Simulation summary

Ca2CoAl4Ge2 [I4/mmm] was studied in r2SCAN meta-GGA, where its energy of formation equals -0.56 eV/atom.
Within r2SCAN meta-GGA, Ba3SrSb2O9 [P-3m1, trigonal] is found to have an electron mass (in the ab plane) of 0.28 m_e and an electron mass (along c) of 0.51 m_e.
Within r2SCAN+rVV10, Ca3AgSn3Bi2 [P-62m, hexagonal] is found to have a reflectance (450 nm) of 58 %, a reflectance (550 nm) of 49 %, a reflectance (633 nm) of 46 % and a reflectance (650 nm) of 45 %.
Sr6PdSb2 [P-62m] was studied in r2SCAN+rVV10, where its magnetisation equals 0.026 T and its spin polarisation at Fermi level equals -64 %.
Within r2SCAN meta-GGA, SrCa3Ti4O12 [Pm, monoclinic] is found to have a mean Bader basin volume (Sr) of 14.8 Å³, a mean Bader basin volume (Ca) of 11.5 Å³, a mean Bader basin volume (Ti) of 6.7 Å³ and a mean Bader basin volume (O) of 12.6 Å³.
Gd4Zn5Ge6 [Cmc21, orthorhombic] was studied in r2SCAN meta-GGA, where its electrons per atom (filled shells, Ge 4s) equals 1.5, its band centre from the Fermi level (filled shells, Ge 4s) equals -9.01 eV, its electrons per atom (filled shells, Ge 4p) equals 3.5 and its band centre from the Fermi level (filled shells, Ge 4p) equals -2.91 eV.
C12H8IN3 [P-1, triclinic] was studied in r2SCAN+rVV10, where its field gradient Vzz (I) equals -104 ×10²¹ V/m², its field gradient's asymmetry (I) equals 0.41, its quadrupole coupling size (I) equals 1735 MHz and its highest NQR line (I) equals 505 MHz.
Within r2SCAN meta-GGA, Mg6AgIn2 [P-62m, hexagonal] is found to have a width of hyperbolic range of 0.00 eV and a mean interband ε2 from 800 to 2500 nm of 59.